Relaxed structures from a DFT study of Al on Hf's site next to Si on Hf's site in HfO2 (Pca21)

They can include metastable forms, forms that only their symmetry keeps from distorting, and reference structures, such as a clean host or a free molecule. Many lattices were held, and may come from another functional. Learned potentials proposed many of the starting structures, and made any amorphous part.

A supercell with the defect (1 Al, 46 Hf, 96 O and 1 Si atoms, net moment 1 μB), relaxed in HSE06:
144
Lattice="-5.2461 -10.0602 5.0588 -5.2461 5.0301 -10.1176 5.2461 -5.0301 -10.1176" pbc="T T T"
Hf -0.091 -1.107 -17.781
O -1.411 0.174 -16.567
O -1.42 -4.847 -16.447
O -0.75 -2.21 -16.077
Hf -2.45 -6.172 -15.166
Hf 0.172 -3.832 -15.183
Hf -2.438 -1.152 -15.22
Al -4.856 -8.653 -15.127
O -1.202 0.175 -13.967
O -3.84 -5.221 -13.913
O -1.214 -4.829 -13.917
O -3.827 -0.181 -13.924
O -4.572 -7.924 -13.405
O -1.944 -7.219 -13.389
O -4.535 -2.849 -13.389
O 0.741 -2.811 -13.435
O -1.896 -2.186 -13.434
Hf -0.165 -1.173 -12.659
Hf -2.796 1.174 -12.663
Hf -2.767 -8.907 -12.632
Hf -5.436 -6.209 -12.635
Hf -0.214 -6.203 -12.646
Hf -2.809 -3.849 -12.64
Hf 2.384 -3.924 -12.527
O 0.896 -4.974 -11.538
O -4.048 -10.246 -11.379
O -4.105 -5.202 -11.377
O -1.561 -4.897 -11.376
O -4.003 -0.214 -11.394
O -1.407 0.198 -11.399
O -1.427 -9.892 -11.346
O 3.373 -5.366 -11.215
O -3.352 -7.878 -10.877
O -0.732 -2.18 -10.889
O -3.351 2.21 -10.881
O -5.964 -7.201 -10.831
O -0.709 -7.216 -10.84
O -3.353 -2.851 -10.841
O 1.905 -2.85 -10.794
O -5.962 -2.173 -10.829
Si 3.14 -6.726 -10.297
Hf -2.444 -11.265 -10.06
Hf -5.065 -8.869 -10.124
Hf 0.156 -8.862 -10.058
Hf -2.497 -6.213 -10.101
Hf -5.104 -3.864 -10.098
Hf 0.125 -3.865 -10.078
Hf -2.423 -1.199 -10.123
Hf -5.002 1.057 -10.094
O 4.295 -4.519 -8.975
O -3.818 -10.216 -8.855
O 1.336 -5.15 -8.857
O -1.177 -9.889 -8.823
O -3.864 -5.222 -8.842
O -6.479 -4.842 -8.829
O -1.275 -4.835 -8.85
O -3.819 -0.207 -8.848
O -6.445 0.215 -8.835
O -1.21 0.188 -8.842
O 3.367 -7.001 -8.663
O -4.51 2.187 -8.355
O -1.925 -12.252 -8.268
O -4.522 -7.873 -8.321
O 0.751 -7.866 -8.299
O -7.147 -7.222 -8.322
O -1.884 -7.227 -8.328
O -4.545 -2.857 -8.297
O 0.69 -2.797 -8.291
O -7.171 -2.173 -8.289
O -1.915 -2.173 -8.315
Hf -2.782 -8.889 -7.567
Hf 2.453 -8.861 -7.589
Hf -5.439 -6.208 -7.572
Hf -0.144 -6.156 -7.627
Hf -2.813 -3.853 -7.581
Hf 2.394 -3.851 -7.647
Hf -5.432 -1.191 -7.557
Hf -0.177 -1.154 -7.558
Hf -2.792 1.166 -7.563
Hf -0.191 -11.295 -7.526
Hf -8.104 -3.846 -7.524
O -4.034 -10.251 -6.327
O 1.228 -10.205 -6.346
O -1.403 -9.92 -6.297
O -4.057 -5.203 -6.313
O 1.216 -5.208 -6.323
O -9.57 -4.988 -6.266
O -6.742 -4.883 -6.294
O -1.408 -4.834 -6.326
O -4.05 -0.167 -6.332
O -1.423 0.204 -6.265
O -0.682 -12.372 -5.78
O -3.323 -7.889 -5.787
O 1.919 -7.859 -5.823
O -5.945 -7.214 -5.77
O -0.704 -7.206 -5.798
O 1.913 -2.863 -5.789
O -3.336 -2.845 -5.774
O -5.955 -2.183 -5.772
O -0.707 -2.157 -5.775
O -3.341 2.193 -5.81
O -8.584 -2.81 -5.747
Hf -5.061 -8.897 -5.053
Hf 0.168 -8.873 -5.062
Hf -2.433 -6.21 -5.068
Hf 0.178 -3.837 -5.052
Hf -2.426 -11.277 -5.027
Hf -7.681 -6.241 -4.992
Hf -5.072 -3.851 -5.024
Hf -2.457 -1.185 -5.02
O -3.827 -10.236 -3.795
O -1.193 -9.865 -3.784
O -8.992 -5.229 -3.768
O -3.808 -5.227 -3.785
O -6.408 -4.862 -3.76
O -1.202 -4.854 -3.793
O -3.831 -0.192 -3.815
O -1.207 0.215 -3.657
O -4.53 -7.88 -3.251
O -1.904 -7.212 -3.263
O 0.716 -2.838 -3.253
O -1.888 -2.216 -3.291
O -1.952 -12.181 -3.202
O -7.126 -7.224 -3.236
O -4.52 -2.86 -3.241
Hf -2.771 -3.877 -2.557
Hf -2.8 -8.888 -2.527
Hf -5.393 -6.209 -2.483
Hf -0.179 -6.221 -2.53
Hf -0.179 -1.163 -2.478
O -1.415 -4.875 -1.261
O -4.044 -10.231 -1.237
O -1.442 -9.872 -1.249
O -4.04 -5.129 -1.242
O -0.682 -2.344 -0.765
O -3.357 -7.856 -0.743
O -5.95 -7.21 -0.698
O -3.25 -2.736 -0.719
Hf -2.462 -11.24 0.013
Hf -5.08 -8.887 0.042
Hf -2.462 -6.215 0.028
O -3.843 -10.266 1.318
O -3.792 -5.172 1.274
O -4.504 -7.845 1.759
